Simulation summary

r²SCAN predicts that PbO₂ in P2/m, No. 10 has an energy of formation of -0.90 eV per atom. In experiments on PbO2 (plattnerite, P42/mnm), the formation enthalpy is -277.4 kJ/mol, or -0.9584 eV/atom (298.15 K).
r²SCAN gives LuCuO2 in R-3m an energy of formation of -2.57 eV per atom.
r²SCAN gives CoPO₄ in Cmcm, No. 63 (spin polarization neglected) an energy of formation of -1.84 eV per atom.
r²SCAN gives Sr₂Ru₂O₇ in Fd3̄m, No. 227 an energy of formation of -1.89 eV per atom.
r²SCAN predicts that HgAs2O6 in P-31m has an energy of formation of -1.14 eV per atom.
r²SCAN gives Ba₂Pt₂ZnIn in P4̄m2, No. 115 an energy of formation of -0.70 eV per atom.
HSE gives Cd2TeO5 in Cmcm an energy of formation of -1.07 eV per atom.
r2SCAN+rVV10 gives ordered Sn₀.₅Si₀.₅Se₂ in I4̄, No. 82 an energy of formation of -0.45 eV per atom.
r²SCAN predicts that NaYMgMoO₆ in Pc, No. 7 has an energy of formation of -2.77 eV per atom.
r²SCAN gives Ti₃W₂N₆ in R3̄m, No. 166 an energy of formation of -1.10 eV per atom.
r2SCAN+U gives Ba₂Bi₂O₅ in P2₁/m, No. 11 an energy of formation of -2.18 eV per atom.
r²SCAN predicts that Zn₂Hf₄N₃ in P3̄m1, No. 164 has an energy of formation of -1.27 eV per atom.
r2SCAN+rVV10 predicts that As2Se2S in P21/m has an energy of formation of -0.11 eV per atom.
r²SCAN gives Zr₃Fe₄Al₁₂ in P6₃/mmc, No. 194 an energy of formation of -0.42 eV per atom.
r2SCAN+U gives FeCrTeO₆ in P4₂nm, No. 102 an energy of formation of -1.71 eV per atom.
r²SCAN gives CoTi₂Se₄ in C2/m, No. 12 an energy of formation of -1.09 eV per atom.
r2SCAN+U gives ScMoO₅ in C2/c, No. 15 an energy of formation of -2.35 eV per atom.
r2SCAN+rVV10 predicts that Sc3Sn4N2 in P-3m1 (no spin) has an energy of formation of -1.09 eV per atom.
r2SCAN+rVV10 predicts that Li₂BaSrGa₂N₄ in P2₁/c, No. 14 has an energy of formation of -0.74 eV per atom.
r2SCAN+rVV10 gives Na₁₈LiMg₁₇RhBi₁₇ in Pm, No. 6 an energy of formation of -0.47 eV per atom.
r²SCAN predicts that Ra7Ba25O32 in Pm-3m has an energy of formation of -2.70 eV per atom.
r²SCAN gives ZrReSi in P6̄2m, No. 189 an energy of formation of -0.83 eV per atom.
r2SCAN+rVV10 gives SrHf₂N₃ in P3̄m1, No. 164 an energy of formation of -1.81 eV per atom.
r²SCAN gives Ba3ZrIr2O9 in P63/mmc an energy of formation of -2.45 eV per atom.
r2SCAN+rVV10 predicts that Ca₂BiRu₂O₇ in Cmc2₁, No. 36 has an energy of formation of -1.89 eV per atom.
r2SCAN+rVV10 predicts that LaBO₃ in R3̄c, No. 167 has an energy of formation of -3.31 eV per atom.
r2SCAN+rVV10 gives Rb₅Li₄CuMg₂Zn₃TeS₉ in Imm2, No. 44 an energy of formation of -1.31 eV per atom.
r2SCANh gives Cu₁₆In₈Al₇SbS₃₂ in P4̄, No. 81 an energy of formation of -0.79 eV per atom.
r2SCAN+rVV10 predicts that tetragonal LiYF₄ has an energy of formation of -4.09 eV per atom.
r2SCAN+rVV10 predicts that CrSe2 in P-3m1 has an energy of formation of -0.65 eV per atom.
HSE gives LiMg₁₄GaS₁₆ in I4/mmm, No. 139 an energy of formation of -1.51 eV per atom.
r²SCAN predicts that Ni₂ZnGa in P2₁, No. 4 has an energy of formation of -0.26 eV per atom.